[r2SCAN+SOC] tungsten digermanide in I4/mmm, tetragonal, (101) surface, 6.1 Å film: calculated VBM–CBM gap = 0.00 eV
[HSE06] FePtNi, thin film exposing the (100) face, about 8 Å thick (on the ordered crystal's own axes): calculated VBM–CBM gap = 0.00 eV